a-In2O3, O atom (bonded to 3 In; to 4 In without the defect; 3.10 Å from the defect) at interstitial H (charge -1; as H on metal; nearest metals In at 2.0 Å, In at 2.1 Å, In at 2.4 Å, In at 2.8 Å and In at 3.3 Å)
functional: r2SCAN meta-GGA
remark: such values missed their lab check; a learned potential made the glass; usually not the lowest form at this charge
¹⁷O quadrupolar coupling constant C_Q: 4.93 MHz
quadrupolar asymmetry parameter ηQ: 0.17

a-Ga2O3, O atom (bonded to 3 Ga; 3.53 Å from the defect) at interstitial H (charge +1; as a hydroxyl; nearest metals Ga at 2.3 Å, Ga at 2.3 Å, Ga at 2.5 Å, Ga at 2.5 Å and Ga at 3.1 Å)
functional: LAK on r2SCAN geometries
remark: such values missed their lab check; a learned potential made the glass
¹⁷O quadrupolar coupling constant C_Q: 4.49 MHz

amorphous In-Ga-Zn oxide (In:Ga:Zn = 2:3:1), O atom (bonded to 2 Ga and 1 Zn; 3.26 Å from the defect) at an O vacancy holding two H (charge +2; as one H on metal and a hydroxyl; the missing O was bonded to 2 In and 1 Ga; nearest metals Ga at 1.8 Å, In at 2.1 Å, In at 2.5 Å, Ga at 2.9 Å and Zn at 3.1 Å)
functional: r2SCAN meta-GGA
remark: such values missed their lab check; a learned potential made the glass
¹⁷O quadrupolar coupling constant C_Q: 5.65 MHz
quadrupolar asymmetry parameter ηQ: 0.31

amorphous Ga-Zn-O with Ga:Zn = 1:2, O atom (bonded to 1 Ga and 3 Zn; 2.91 Å from the defect) at an O vacancy holding one H (charge +1; as H on metal; the missing O was bonded to 1 Ga and 3 Zn; nearest metals Zn at 1.8 Å, Zn at 1.9 Å, Zn at 2.8 Å, Ga at 3.0 Å and Zn at 3.2 Å)
functional: r2SCAN meta-GGA
remark: such values missed their lab check; a learned potential made the glass; includes a lasting rearrangement of the glass; the sign means little, as η is near 1
¹⁷O quadrupolar coupling constant C_Q: 3.44 MHz
quadrupolar asymmetry parameter ηQ: 0.96

amorphous In-Ga-O with In:Ga = 1:1, O atom (bonded to 3 In at 2.04 to 2.15 Å), pristine, quenched model 6
functional: r2SCAN with semicore states
remark: such values missed their lab check; a learned potential made the glass
¹⁷O quadrupolar coupling constant C_Q: 3.18 MHz

In-Ga-Zn oxide (amorphous, 1:4:1 metal atomic ratio), O atom (bonded to 1 In and 2 Ga; 3.75 Å from the defect) at an O vacancy holding one H (charge -1; as H on metal; the missing O was bonded to 1 In, 1 Ga and 1 Zn; nearest metals Ga at 1.5 Å, In at 1.8 Å, Zn at 2.3 Å, In at 3.4 Å and Ga at 3.6 Å)
functional: HSE06 on r2SCAN geometries
remark: such values missed their lab check; a learned potential made the glass; metals trap two of the electrons, and in HSE06 such forms are almost never as stable as charge +1
¹⁷O quadrupolar coupling constant C_Q: 6.13 MHz

amorphous In-Ga-O with In:Ga = 1:5, O atom (bonded to 1 In and 2 Ga; 2.17 Å from the defect) at an O vacancy (charge 0; the missing O was bonded to 1 In and 2 Ga; nearest metals Ga at 1.3 Å, Ga at 1.8 Å, In at 2.4 Å, Ga at 3.3 Å and Ga at 3.6 Å)
functional: HSE06 on r2SCAN geometries
remark: such values missed their lab check; a learned potential made the glass
¹⁷O quadrupolar coupling constant C_Q: 6.15 MHz

In-Ga-Zn oxide (amorphous, 3:2:1 metal atomic ratio), O atom (bonded to 2 Ga and 1 Zn at 1.82 to 1.98 Å), pristine, quenched model 6
functional: LAK on r2SCAN geometries
remark: such values missed their lab check; a learned potential made the glass
¹⁷O quadrupolar coupling constant C_Q: 4.64 MHz

amorphous In-Zn-O with In:Zn = 5:1, O atom (bonded to 3 In; 3.33 Å from the defect) at interstitial H (charge -1; as H on metal; nearest metals In at 1.9 Å, In at 2.0 Å, In at 2.8 Å, Zn at 3.0 Å and In at 3.2 Å)
functional: LAK on r2SCAN geometries
remark: such values missed their lab check; a learned potential made the glass; usually not the lowest form at this charge; includes a lasting rearrangement of the glass
¹⁷O quadrupolar coupling constant C_Q: 4.56 MHz

In-Ga-Zn oxide (amorphous, 1:1:2 metal atomic ratio), O atom (bonded to 2 Ga and 1 Zn; 2.76 Å from the defect) at an O vacancy holding one H (charge +1; as H on metal; the missing O was bonded to 2 Ga and 1 Zn; nearest metals Ga at 1.7 Å, Zn at 2.1 Å, Ga at 2.4 Å, Zn at 3.5 Å and Zn at 3.6 Å)
functional: HSE06 on r2SCAN geometries
remark: such values missed their lab check; a learned potential made the glass
¹⁷O quadrupolar coupling constant C_Q: 5.49 MHz

amorphous Ga-Zn-O with Ga:Zn = 2:1, O atom (bonded to 1 Ga and 2 Zn at 1.86 to 2.00 Å), pristine, quenched model 7
functional: LAK on r2SCAN geometries
remark: such values missed their lab check; a learned potential made the glass
¹⁷O quadrupolar coupling constant C_Q: -3.25 MHz

In-Ga-Zn oxide (amorphous, 4:1:1 metal atomic ratio), O atom (bonded to 3 In; 3.39 Å from the defect) at interstitial H (charge -1; as a hydroxyl; nearest metals In at 2.6 Å, In at 2.6 Å, In at 2.7 Å, Ga at 3.1 Å and In at 3.1 Å)
functional: r2SCAN meta-GGA
remark: such values missed their lab check; a learned potential made the glass; metals trap two of the electrons, and in HSE06 such forms are almost never as stable as charge +1; includes a lasting rearrangement of the glass
¹⁷O quadrupolar coupling constant C_Q: 4.94 MHz
quadrupolar asymmetry parameter ηQ: 0.76